Computed values

With DFT (PBEsol), we obtain for Na3BrI2 in Cc (P1 order with 56% unlike pairs) (remark: doubtful) a hole effective mass m$_{h}$* harmonically averaged over directions of 1.998 m_e. With DFT-LDA, we obtain for Sn2As2Te5 in P-3m1 (remark: doubtful: the gap is so narrow that the bands may be inverted) an electron band mass of 0.05 m_e. Calculations on RbCoCrF6 in P312 with DFT (r2SCAN) yield a formation enthalpy of -2.78 eV per atom. With r2SCAN+D3(BJ), we obtain for TaMo$_{2}$S$_{5}$Te in P3m1 a B$_{0}$ of 57 GPa. Calculations on Li$_{2}$MnCl$_{4}$ in I$\bar{4}$ with hybrid DFT (HSE06) yield a mass per unit volume of 2.026 g/cm^3, an average nearest-neighbour interatomic distance of 2.375 Å, a lattice parameter a of 5.564 Å and a mean distance between the lithium site and the 4 closest atoms of 2.378 Å. Calculations on ordered Hf$_{0.25}$Zr$_{0.25}$Ti$_{0.5}$N in R3m with OFR2 yield a calculated band gap E$_{g}$ of 0.00 eV. With DFT (PBEsol), we obtain for Cd2AlBiO6 in R3 a volume per atom of 11.8 Å3/atom. Calculations on Ti2Sn in P63/mmc (+2.4% biaxial strain in the (10-10) plane, other dimensions held) with N12 yield an average DOS within approximately ±0.2 eV of the Fermi level of 0.726 states/eV per atom, a total energy per atom referenced to zero strain of 16.23 meV atom⁻¹ and an average in-plane stress (σ$_{xx}$ + σ$_{yy}$)/2 (tensile > 0) of 6.248 GPa. With DFT (r2SCAN), we obtain for Co$_{3}$Zn$_{2}$B$_{2}$ in Cmmm (remark: doubtful) a volume per atom of 9.9 Å3/atom. With hybrid DFT (HSE06), we obtain for Cd2MgSbBi in Cmc21 a calculated band gap E$_{g}$ of 0.00 eV. With HSE12, we obtain for ZrNi$_{2}$Si$_{2}$ in I4/mmm ((100) in-plane biaxial strain of +2%, no out-of-plane cell relaxation) a calculated band gap E$_{g}$ of 0.00 eV. Calculations on MnFe3Co3Pt in P4mm with DFT (PBEsol) (remark: not the ground state; without LO-TO splitting) yield a top zone-centre optical mode of 318 cm^-1. With hybrid DFT (HSE06), we obtain for Ce$_{2}$CN$_{2}$O$_{2}$ in P$\bar{3}$m1 a volume per atom of 16.0 Å3/atom. With SevenNet-l3i5 (machine-learned potential), we obtain for ZrVNbSb in I4/mmm (remark: without LO-TO splitting) a top zone-centre optical mode of 283 cm^-1. Calculations on VRu$_{2}$Zn in Fm$\bar{3}$m with MACE-MPA-0 (machine-learned potential) yield a B$_{0}$ of 231 GPa. Calculations on Sr2ZrTaO6 in Fm-3m (-0.5% uniaxial strain along [110]) with OFR2 yield a calculated band gap E$_{g}$ of 0.00 eV.